DFT results

interstitial H near the interface of SiO2 on the polar faces of GaN, 1.5 Å into the amorphous SiO2 from interface 1, the Ga face, (0001), of GaN against SiO2, bonded to 1 O at charge +1, bonded to 1 Ga at charge -1; HSE06 (remark: one site in one model; the H stays a proton, with its electrons on the stack's own atoms; this method missed its lab check); isotropic Ga-69 hyperfine coupling constant of the atom with the largest spin density, charge state 0 3256.9 MHz